Calculated properties

We ran r2SCAN-D4/SMD//B3LYP-D4 on the aqueous reaction of the HF2⁻ ion with B(OH)2-OSi(OH)3 (a model cluster for borosilicate glass) that breaks the B–O bond (3 additional explicit water molecules, 1 M etchant, associative mechanism) (remark: this method missed its lab check; a lower path may exist) and found that its Gibbs energy barrier at 25 °C (largest rise from the reactants or any minimum reached first) is 34.2 kJ/mol and its log10 of the Eyring rate per bond in s⁻¹ (25 °C, 1 mol/L of etchant) is 6.8.
When an O atom (bonded to 2 In and 1 Ga; 3.87 Å from the defect) at an O vacancy holding two H (charge +2; as one H on metal and a hydroxyl; the missing O was bonded to 2 In, 1 Ga and 1 Zn; nearest metals Ga at 2.0 Å, In at 2.2 Å, Zn at 2.5 Å, In at 2.5 Å and Zn at 3.2 Å) in amorphous InGaZnO4 is calculated with r²SCAN (remark: not checked against measurements; a learned potential made the glass; without the cell's charged background, about 0.2 eV higher per unit of positive charge; with the core hole its sign may differ), the initial-state O 1s binding-energy shift (relative to its element's mean in the defect-free film) is -0.05 eV and the initial-state O 1s binding-energy shift (relative to the same atom without the defect) is -0.02 eV.
We ran ωB97M-V/SMD//B3LYP-D4 on the H2O2 + Si(OH)3(SnH3) reaction yielding H2O + Si(OH)3(OSnH3) in water (non-ionized species at 1 mol·L⁻¹ in pure water, solvent not modeled explicitly) (remark: checked against only a few measurements) and found that its Gibbs energy of reaction at 25 °C is -469.2 kJ/mol and its electronic energy of reaction is -485.6 kJ/mol.
When a C atom (in CO; bonded to O, and to 3 Mo of the surface) of reacted CO2 (split into O (on Mo) and CO (on Mo)) on pristine Mo(110) (adsorbed at an areal density of 0.89/nm²) is calculated with PBEsol ΔSCF on r2SCAN+rVV10 geometries (remark: not checked against measurements; other products may be lower), the core-level C 1s binding-energy shift (relative to C bonded to 2 O in gaseous CO2, after adding the adsorbate-free surface's work function) is -7.71 eV.
When a pair of neutral Rb and Ta atoms in vacuum (lowest-energy spin-unrestricted solution found) is calculated with scalar-relativistic r2SCAN, the net number of unpaired spins (2.4 Å apart) is 4, the net number of unpaired spins (2.6 Å apart) is 4 and the net number of unpaired spins (2.8 Å apart) is 4.
We ran TASK on a Si dangling bond (backed by two Si and one O) near the interface of La-doped HfO2/SiO2 on Si(001) (0.4 Å into the Si from interface 4, the lower (001) face of Si against SiO2) (remark: one site in one model; the same calculation in HSE06 failed its lab check) and found that its effective correlation energy U (charge 0) is 1.03 eV.
We ran ωB97M-V//ωB97X-D3(BJ) on the gas-phase dissociative ionization e⁻ + 2-C4F8 → CF3CFCCF3 + F⁺ + 2 e⁻ (parent molecule: (E)-octafluoro-2-butene) and found that its thermochemical threshold energy at 0 K is 22.55 eV.
We ran transition-state theory on rev-vdW-DF2//r2SCAN+rVV10 on the reaction MoO2Br2 → MoO2Br2* (in which the surface's Si-N bond parts) at a full inhibitor layer of acetic acid (bound by AcOH + NH2* → C2H3O2* + NH3; 4.3 per nm²) on a-Si3N4 slab terminated by NH2 (4.3 nm⁻²) and NH (4.3 nm⁻²) (1.16 nm² periodic slab, gas held at 10 Pa) (remark: not checked against measurements; its edge-sharing tetrahedra may be unusually reactive; one patch of a glass that a learned potential made; the product can fall back, so it assumes a further step that takes 1 s; the slab has a lower form; with estimated vibrations) and found that its log10 of the net rate per site in s⁻¹, ignoring competing reactions (250 °C) is -5.9, its log10 of the net rate per site in s⁻¹, ignoring competing reactions (400 °C) is -7.6 and its log10 of the net rate per site in s⁻¹, ignoring competing reactions (550 °C) is -8.6.
We ran transition-state theory on rev-vdW-DF2//r2SCAN+rVV10 on the etch step (*GeCl)(*Si)2SiCl + HCl(g) → (*Si)2SiCl2 + *GeHCl (HCl breaking the Si-Ge dimer bond) on chlorine-passivated Si0.5Ge0.5(100)-2×1 surface with a single Cl bonded to every dimer atom (initial d(Si–Cl) = 2.05 Å, d(Si–Si) = 2.34 and 2.36 Å, d(Si–Ge) = 2.47 Å at the reacting Si, 2.47 Å bond cleaved, 1.22 nm² supercell) (remark: r2SCAN+rVV10 missed its lab check on barriers; one random arrangement of the alloy) and found that its log10 of the rate of crossing the barrier in s⁻¹ (from the gas at 1 Torr, per free site, 25 °C) is -19.8, its log10 of the rate of crossing the barrier in s⁻¹ (from the gas at 1 Torr, per free site, 250 °C) is -10.0, its log10 of the rate of crossing the barrier in s⁻¹ (from the gas at 1 Torr, per free site, 600 °C) is -4.7 and its log10 of the rate constant of crossing the barrier in s⁻¹ (from the adsorbed state, 25 °C) is -13.0.
When oxygen vacancy in 3:1:2 amorphous In-Ga-Zn oxide (In:Ga:Zn cation ratio) (Fermi energy at EC, chemical potential set by ½O2) is calculated with DD-PBE0 (remark: a learned potential made the glass; not checked against measurements), the standard deviation over samples of the lowest formation energy plus long-range migration barrier (charge +2) is 0.25 eV.
We ran DFT-LDA on a superlattice built from repeated rutile TiO2/ZrO2 (001) bilayers (3 and 3 cation planes in turn, stress-free, space group Amm2, the ideal rutile cell's axes a ≤ b, single domain at 0 K and fixed strain) (remark: the same calculation in r2SCAN+rVV10 missed its lab check; the cell is polar, so this may be a frozen ferroelectric's response; undoped rutile TiO2 comes out much too soft) and found that its mean static permittivity is 110, its static permittivity normal to the layers is 69.8, its static permittivity along a is 130, its static permittivity along b is 130 and its static permittivity along c is 69.8.
When a pair of neutral H and Pt atoms in vacuum (zero of energy at infinitely separated atoms, lowest electronic state obtained) is calculated with scalar-relativistic LDA (remark: not checked against measurements), the interaction energy (0.3 Å apart) is 517.6 eV, the interaction energy (0.35 Å apart) is 355.8 eV and the interaction energy (0.4 Å apart) is 251.1 eV.